Computed values

With PBEsol on HSE06 geometries, we obtain for silver on the silicon site (AgSi) in 4H-silicon carbide (4H host, h site of the Si sublattice, 0 charge state, spin-3/2, near-C3v symmetry) a net spin on all the Ag atoms of 0.47 electrons, a net spin on all the C atoms of 2.23 electrons and a net spin on all the Si atoms of 0.29 electrons.
With r2SCAN meta-GGA, we obtain for tantalum on the silicon site (TaSi) in beta-silicon nitride (charge -1, atom: N with 2 Si at 1.68 to 1.70 Å and 1 Ta at 1.99 Å, 2.0 Å from the defect) (remark: the ground state's spin is unsure) a Bader charge of N (ground state) of -2.10 e and a change in the Bader charge of N (from the perfect crystal) of 0.21 e.
Calculations on an O atom (of a hydroxyl; neighbours Zn at 1.93 Å (which has 4 O), Zn at 1.97 Å (3 O); H at 0.971 Å; 0.97 Å from the defect) at interstitial H (charge -1; as a hydroxyl; nearest metals Zn at 2.4 Å, Zn at 2.5 Å, Zn at 2.6 Å, Zn at 2.6 Å and Ga at 3.2 Å) in amorphous Ga-Zn-O with Ga:Zn = 1:2 with r2SCAN meta-GGA (remark: such values missed their lab check; a learned potential made the glass; metals trap two of the electrons, and in HSE06 such forms are almost never as stable as charge +1; includes a lasting rearrangement of the glass) yield a quadrupole coupling C_Q of ¹⁷O of -6.66 MHz and a field-gradient asymmetry η of 0.36.
Calculations on rhodium on the hafnium site (RhHf) in ordered Hf₀.₅Zr₀.₅O₂ in No. 7 (total spin moment of 0 μB in the -3 charge state and 1 μB in the -4 charge state, with a metastable structure in the -3 charge state) with HSE06 hybrid DFT (remark: it has rearranged away from the named sites; one charge is never the lowest (negative U); the host also self-traps holes; such barriers missed their lab check, and real ones can be far lower) yield a Marcus capture barrier (hole capture at charge -4) of 1.82 eV.
Calculations on the lanthanum–zirconium complex (LaHf–ZrHf) in m-hafnium oxide (charge 0, spin 1/2, about C1 symmetry, nucleus: La with 7 O at 2.24 to 2.44 Å, part of the defect, 2.36 Å from the atom with the most spin) with DD-PBE0 on HSE06 geometries (remark: the isotropic part lacks core polarization) yield an isotropic ¹³⁹La hyperfine coupling a of 127 MHz and an axial ¹³⁹La hyperfine coupling b (A∥ = a + 2b) of 41.1 MHz.
As measured, Mo (Im-3m) has a work function of 4.53 eV (one particular crystal face). With r2SCAN meta-GGA, we obtain for the (210) surface of Mo in Im-3m (15.5 Å slab, with a stepped cut in a cell of 3.15 × 14.09 Å) (remark: r2SCAN probably overstates the clean faces' magnetism) a work function of 4.10 eV.
With GGA-PBEsol, we obtain for N diffusion along the coincidence interface of Cu(111) with Ti(0001) (4:3 surface unit cells, twist angle 30°, in-plane strain in Ti of -0.6% and -0.6%) (remark: the same calculation in r2SCAN missed its lab check; an idealized interface; metastable, as the host can rebuild around the defect; the defect probably lies lower away from the interface) an activation energy including any defect formation (along [-101]) of 0.13 eV, an activation energy including any defect formation (along [1-21]) of 0.13 eV, an activation energy in the easiest direction minus the bulk's of -0.95 eV and an activation energy in the easiest direction minus the bulk's, plus the segregation energy of -4.64 eV.
Calculations on the elementary step HCN* → CN* + H* over Al/Co-terminated CoAl(110) with 14.3 Al adatoms per nm² (surface cell area 0.91 nm²) with harmonic transition-state theory on RPBE//rev-vdW-DF2 yield a log10 of the forward rate constant in s⁻¹ (200 °C) of 1.6, a log10 of the forward rate constant in s⁻¹ (300 °C) of 3.8, a log10 of the forward rate constant in s⁻¹ (400 °C) of 5.3, a log10 of the backward rate constant in s⁻¹ (300 °C, per site at unit coverages) of -2.4 and a log10 of the reaction probability per collision from the gas (300 °C) of -5.1.
Calculations on Ru substituting for Sc at the Al₃Sc(111)/Ti-terminated TiN(111) coincidence interface (area per solute 0.87 nm², supercell with 1:4 surface cells, rotation angle 0°, in-plane strains in TiN of -3.4% and -3.4%) with GGA-PBEsol (remark: the same calculation in r2SCAN missed its lab check; an idealized interface, with no sites tried inside the TiN; the conductor would break within itself first) yield a Rice-Wang change in the work of separation per solute atom (negative if embrittling) (solute on the TiN fracture surface) of 2.71 eV.
Calculations on the reaction Si-OH + CH3OH → Si-OCH3 + H2O of one molecule with one Si-OH bond in amorphous SiO2 with one OH group to six Si (modelled as Si36O75H6) (at one 1.61 Å bond picked as typical, with the attacked Si bonded to 4 O, and the leaving O to 1 H and 1 Si at an angle of 122° to the bond, at the transition state) with r2SCAN+rVV10 (remark: the glass is a bond-switching model; the highest of 2 saddles) yield an imaginary wavenumber with the rest of the glass held still of 105 cm-1, a distance from the attacked Si to the leaving O of 2.60 Å, a distance from the attacked Si to the molecule's O of 1.65 Å, a distance from the molecule's O to the transferred H of 1.93 Å and a distance from the leaving O to the transferred H of 0.97 Å.
Calculations on a single iron atom on the (0001) face of zinc with transition-state theory on RPBE with r2SCAN+rVV10's prefactor (remark: the same calculation in r2SCAN+rVV10 missed its lab check on barriers) yield a rate per path of hopping in the easiest direction (25 °C) of 8.1e+09 s⁻¹, a rate per path of hopping in the easiest direction (100 °C) of 2.6e+10 s⁻¹ and a rate per path of hopping in the easiest direction (250 °C) of 9.9e+10 s⁻¹.
Calculations on technetium on the indium site (TcIn) in bixbyite indium oxide (6-coordinate In site, mean In–O bond length 2.19 Å, spin-only moments 2 μB (charge +2) and 3 μB (charge +1), charge +1 in a higher-lying local minimum) with r2SCAN meta-GGA (remark: the host also self-traps holes; such energies were too low in their lab check) yield a vertical emission energy if radiative (hole capture at charge +1) of 0.21 eV.